DFT results

Compound	System	Theory	Remark	Result
an isolated pair of neutral Se and Ba atoms	lowest electronic state found, relative to the separate atoms	scalar-relativistic MP2	not checked against measurements	interaction potential at an internuclear distance of 0.7 Å 925.0 eV; interaction potential at an internuclear distance of 0.8 Å 560.0 eV; interaction potential at an internuclear distance of 0.9 Å 352.8 eV; interaction potential at an internuclear distance of 1 Å 232.4 eV; interaction potential at an internuclear distance of 1.1 Å 157.6 eV; interaction potential at an internuclear distance of 1.2 Å 108.2 eV
an isolated pair of neutral Ge and Se atoms	lowest electronic state found, relative to the separate atoms	scalar-relativistic r2SCAN	not checked against measurements	interaction potential at an internuclear distance of 2 Å -4.965 eV
an isolated pair of neutral Be and Sb atoms	lowest electronic state found, relative to the separate atoms	scalar-relativistic MP2	not checked against measurements	interaction potential at an internuclear distance of 1.5 Å 6.282 eV; interaction potential at an internuclear distance of 1.6 Å 3.744 eV; interaction potential at an internuclear distance of 1.8 Å 0.811 eV; interaction potential at an internuclear distance of 2 Å -0.154 eV; interaction potential at an internuclear distance of 2.2 Å -0.693 eV
isolated neutral H–Ti atom pair	state: lowest found, energy reference: free atoms	scalar-relativistic PBE0	not checked against measurements	interaction potential at an internuclear distance of 0.05 Å 4496.2 eV; interaction potential at an internuclear distance of 0.07 Å 2868.6 eV; interaction potential at an internuclear distance of 0.1 Å 1711.5 eV; interaction potential at an internuclear distance of 0.125 Å 1213.0 eV; interaction potential at an internuclear distance of 0.15 Å 906.3 eV; interaction potential at an internuclear distance of 0.2 Å 560.2 eV
an isolated pair of neutral Sr and I atoms	lowest electronic state found, relative to the separate atoms	scalar-relativistic Hartree-Fock	not checked against measurements	interaction potential at an internuclear distance of 1.4 Å 66.99 eV; interaction potential at an internuclear distance of 1.5 Å 48.99 eV; interaction potential at an internuclear distance of 1.6 Å 35.65 eV; interaction potential at an internuclear distance of 1.8 Å 18.20 eV; interaction potential at an internuclear distance of 2 Å 8.255 eV; interaction potential at an internuclear distance of 2.2 Å 2.684 eV
isolated neutral H–Zn atom pair	state: lowest found, energy reference: free atoms	scalar-relativistic ωB97M-V	not checked against measurements	interaction potential at an internuclear distance of 0.25 Å 407.2 eV; interaction potential at an internuclear distance of 0.3 Å 261.9 eV; interaction potential at an internuclear distance of 0.35 Å 175.0 eV; interaction potential at an internuclear distance of 0.4 Å 121.2 eV; interaction potential at an internuclear distance of 0.45 Å 86.60 eV; interaction potential at an internuclear distance of 0.5 Å 63.58 eV
isolated neutral Nb–Ir atom pair	state: lowest found, energy reference: free atoms	scalar-relativistic CCSD(T)	not checked against measurements	interaction potential at an internuclear distance of 1 Å 229.5 eV
isolated neutral H–He atom pair	state: lowest found, energy reference: free atoms	scalar-relativistic LDA	not checked against measurements	interaction potential at an internuclear distance of 2 Å 0.036 eV; interaction potential at an internuclear distance of 2.2 Å 0.006 eV
isolated neutral Al–Rh atom pair	state: lowest found, energy reference: free atoms	scalar-relativistic Hartree-Fock	not checked against measurements	interaction potential at an internuclear distance of 1.8 Å 1.760 eV; interaction potential at an internuclear distance of 2 Å 0.216 eV
isolated neutral Ga–Ba atom pair	state: lowest found, energy reference: free atoms	scalar-relativistic PBE0	not checked against measurements	interaction potential at an internuclear distance of 2.2 Å 1.761 eV; interaction potential at an internuclear distance of 2.4 Å 0.284 eV; interaction potential at an internuclear distance of 2.6 Å -0.528 eV
isolated neutral He–Mo atom pair	state: lowest found, energy reference: free atoms	scalar-relativistic ωB97M-V	not checked against measurements	interaction potential at an internuclear distance of 0.7 Å 73.11 eV; interaction potential at an internuclear distance of 0.8 Å 46.12 eV; interaction potential at an internuclear distance of 0.9 Å 30.01 eV; interaction potential at an internuclear distance of 1 Å 19.72 eV; interaction potential at an internuclear distance of 1.1 Å 12.84 eV; interaction potential at an internuclear distance of 1.2 Å 8.399 eV
isolated neutral Pt–Hg atom pair	state: lowest found, energy reference: free atoms	scalar-relativistic ωB97M-V	not checked against measurements; lacks spin-orbit coupling, which matters here	interaction potential at an internuclear distance of 1.2 Å 150.9 eV; interaction potential at an internuclear distance of 1.3 Å 98.31 eV; interaction potential at an internuclear distance of 1.4 Å 63.87 eV; interaction potential at an internuclear distance of 1.5 Å 41.30 eV; interaction potential at an internuclear distance of 1.6 Å 26.41 eV; interaction potential at an internuclear distance of 1.8 Å 10.01 eV
isolated neutral Li–Si atom pair	state: lowest found, energy reference: free atoms	scalar-relativistic ωB97M-V	not checked against measurements	interaction potential at an internuclear distance of 0.6 Å 90.56 eV; interaction potential at an internuclear distance of 0.7 Å 54.79 eV; interaction potential at an internuclear distance of 0.8 Å 34.73 eV; interaction potential at an internuclear distance of 0.9 Å 23.10 eV; interaction potential at an internuclear distance of 1 Å 16.00 eV; interaction potential at an internuclear distance of 1.1 Å 11.40 eV
isolated neutral As–Te atom pair	state: lowest found, energy reference: free atoms	scalar-relativistic r2SCAN	not checked against measurements	interaction potential at an internuclear distance of 0.3 Å 10209.4 eV; interaction potential at an internuclear distance of 0.35 Å 6916.6 eV; interaction potential at an internuclear distance of 0.45 Å 3430.6 eV; interaction potential at an internuclear distance of 0.5 Å 2475.2 eV; interaction potential at an internuclear distance of 0.6 Å 1396.1 eV; interaction potential at an internuclear distance of 0.7 Å 838.3 eV
an isolated pair of neutral Fe and Xe atoms	lowest electronic state found, relative to the separate atoms	scalar-relativistic MP2	not checked against measurements	interaction potential at an internuclear distance of 1.1 Å 105.5 eV; interaction potential at an internuclear distance of 1.3 Å 47.19 eV; interaction potential at an internuclear distance of 1.4 Å 31.26 eV; interaction potential at an internuclear distance of 1.5 Å 20.78 eV; interaction potential at an internuclear distance of 1.6 Å 13.84 eV; interaction potential at an internuclear distance of 1.8 Å 6.502 eV
isolated neutral Ag–Cd atom pair	state: lowest found, energy reference: free atoms	scalar-relativistic MP2	not checked against measurements	interaction potential at an internuclear distance of 1.6 Å 19.22 eV; interaction potential at an internuclear distance of 1.8 Å 7.403 eV; interaction potential at an internuclear distance of 2 Å 2.472 eV; interaction potential at an internuclear distance of 2.2 Å 0.491 eV; interaction potential at an internuclear distance of 2.4 Å -0.221 eV; interaction potential at an internuclear distance of 2.6 Å -0.400 eV
isolated neutral Mo–Cs atom pair	state: lowest found, energy reference: free atoms	scalar-relativistic CCSD(T)	not checked against measurements; less sure, as one determinant describes the pair poorly	interaction potential at an internuclear distance of 2 Å 5.421 eV; interaction potential at an internuclear distance of 2.4 Å 1.072 eV; interaction potential at an internuclear distance of 2.6 Å 0.286 eV; interaction potential at an internuclear distance of 2.8 Å -0.204 eV; interaction potential at an internuclear distance of 3 Å -0.511 eV
isolated neutral Na–Fe atom pair	state: lowest found, energy reference: free atoms	scalar-relativistic r2SCAN	not checked against measurements	interaction potential at an internuclear distance of 0.15 Å 9826.5 eV; interaction potential at an internuclear distance of 0.2 Å 5588.3 eV; interaction potential at an internuclear distance of 0.25 Å 3511.6 eV; interaction potential at an internuclear distance of 0.3 Å 2379.3 eV; interaction potential at an internuclear distance of 0.35 Å 1621.7 eV; interaction potential at an internuclear distance of 0.4 Å 1115.0 eV
isolated neutral Li–Ar atom pair	state: lowest found, energy reference: free atoms	scalar-relativistic MP2	not checked against measurements	interaction potential at an internuclear distance of 3.25 Å 0.063 eV
isolated neutral Se–Rb atom pair	state: lowest found, energy reference: free atoms	scalar-relativistic Hartree-Fock	not checked against measurements	interaction potential at an internuclear distance of 1.3 Å 53.83 eV; interaction potential at an internuclear distance of 1.4 Å 37.15 eV; interaction potential at an internuclear distance of 1.5 Å 26.01 eV; interaction potential at an internuclear distance of 1.6 Å 18.55 eV; interaction potential at an internuclear distance of 1.8 Å 9.700 eV; interaction potential at an internuclear distance of 2 Å 4.504 eV
isolated neutral Fe–W atom pair	state: lowest found, energy reference: free atoms	scalar-relativistic LDA	not checked against measurements	interaction potential at an internuclear distance of 0.7 Å 679.0 eV; interaction potential at an internuclear distance of 0.8 Å 373.2 eV; interaction potential at an internuclear distance of 0.9 Å 210.3 eV
isolated neutral Sr–Lu atom pair	state: lowest found, energy reference: free atoms	scalar-relativistic MP2	not checked against measurements	interaction potential at an internuclear distance of 0.45 Å 4422.3 eV; interaction potential at an internuclear distance of 0.6 Å 1653.6 eV; interaction potential at an internuclear distance of 0.7 Å 928.3 eV; interaction potential at an internuclear distance of 0.8 Å 556.5 eV; interaction potential at an internuclear distance of 0.9 Å 345.3 eV; interaction potential at an internuclear distance of 1 Å 218.3 eV
isolated neutral Mn–Ga atom pair	state: lowest found, energy reference: free atoms	scalar-relativistic PBE0	not checked against measurements	interaction potential at an internuclear distance of 2 Å 0.705 eV; interaction potential at an internuclear distance of 2.2 Å -0.190 eV
isolated neutral Fe–Cs atom pair	state: lowest found, energy reference: free atoms	scalar-relativistic LDA	not checked against measurements	interaction potential at an internuclear distance of 0.7 Å 661.9 eV; interaction potential at an internuclear distance of 0.8 Å 405.5 eV; interaction potential at an internuclear distance of 0.9 Å 247.2 eV; interaction potential at an internuclear distance of 1 Å 150.8 eV; interaction potential at an internuclear distance of 1.1 Å 94.34 eV; interaction potential at an internuclear distance of 1.2 Å 60.84 eV
isolated neutral Ar–Co atom pair	state: lowest found, energy reference: free atoms	scalar-relativistic ωB97M-V	not checked against measurements	interaction potential at an internuclear distance of 1.8 Å 2.615 eV; interaction potential at an internuclear distance of 2 Å 1.458 eV; interaction potential at an internuclear distance of 2.2 Å 0.889 eV; interaction potential at an internuclear distance of 2.4 Å 0.649 eV; interaction potential at an internuclear distance of 2.6 Å 0.439 eV; interaction potential at an internuclear distance of 2.8 Å 0.268 eV
isolated neutral K–Cd atom pair	state: lowest found, energy reference: free atoms	scalar-relativistic Hartree-Fock	not checked against measurements	interaction potential at an internuclear distance of 0.25 Å 9524.8 eV; interaction potential at an internuclear distance of 0.3 Å 6367.8 eV; interaction potential at an internuclear distance of 0.35 Å 4308.9 eV; interaction potential at an internuclear distance of 0.4 Å 3021.4 eV; interaction potential at an internuclear distance of 0.45 Å 2190.0 eV; interaction potential at an internuclear distance of 0.5 Å 1630.8 eV
isolated neutral Xe–Au atom pair	state: lowest found, energy reference: free atoms	scalar-relativistic MP2	not checked against measurements	interaction potential at an internuclear distance of 2 Å 4.552 eV; interaction potential at an internuclear distance of 2.2 Å 1.697 eV; interaction potential at an internuclear distance of 2.4 Å 0.568 eV; interaction potential at an internuclear distance of 2.6 Å 0.151 eV; interaction potential at an internuclear distance of 2.8 Å 0.001 eV
isolated neutral S–Lu atom pair	state: lowest found, energy reference: free atoms	scalar-relativistic LDA	not checked against measurements	interaction potential at an internuclear distance of 2 Å -5.584 eV
isolated neutral Nb–Rh atom pair	state: lowest found, energy reference: free atoms	scalar-relativistic Hartree-Fock	not checked against measurements	interaction potential at an internuclear distance of 1.3 Å 41.86 eV; interaction potential at an internuclear distance of 1.4 Å 25.15 eV; interaction potential at an internuclear distance of 1.5 Å 14.81 eV; interaction potential at an internuclear distance of 1.6 Å 8.693 eV; interaction potential at an internuclear distance of 1.8 Å 3.304 eV; interaction potential at an internuclear distance of 2 Å 1.827 eV
isolated neutral Rb–Ba atom pair	state: lowest found, energy reference: free atoms	scalar-relativistic r2SCAN	not checked against measurements	interaction potential at an internuclear distance of 0.35 Å 8051.9 eV; interaction potential at an internuclear distance of 0.4 Å 5510.7 eV; interaction potential at an internuclear distance of 0.45 Å 3928.5 eV; interaction potential at an internuclear distance of 0.5 Å 2908.5 eV; interaction potential at an internuclear distance of 0.6 Å 1695.7 eV; interaction potential at an internuclear distance of 0.7 Å 1005.8 eV
isolated neutral Sc–In atom pair	state: lowest found, energy reference: free atoms	scalar-relativistic Hartree-Fock	not checked against measurements	interaction potential at an internuclear distance of 1.3 Å 50.88 eV; interaction potential at an internuclear distance of 1.4 Å 35.65 eV; interaction potential at an internuclear distance of 1.5 Å 25.21 eV; interaction potential at an internuclear distance of 1.6 Å 18.00 eV; interaction potential at an internuclear distance of 1.8 Å 9.402 eV; interaction potential at an internuclear distance of 2 Å 4.727 eV
isolated neutral Na–Ge atom pair	state: lowest found, energy reference: free atoms	scalar-relativistic LDA	not checked against measurements	interaction potential at an internuclear distance of 1 Å 54.89 eV; interaction potential at an internuclear distance of 1.1 Å 35.10 eV; interaction potential at an internuclear distance of 1.2 Å 23.21 eV; interaction potential at an internuclear distance of 1.3 Å 15.80 eV; interaction potential at an internuclear distance of 1.4 Å 10.92 eV; interaction potential at an internuclear distance of 1.5 Å 7.489 eV